Computed values

Compound	Space group	Theory	Electronic DOS in a window of about ±0.2 eV centered on the Fermi energy [states/eV per atom]
W₂MoGe₂Si₄	Cm	AM05	0.119